Computed values

B2 HfNi by MACE-MPA-0 (machine-learned potential) → energy relative to the P31m phase 2.210 meV/atom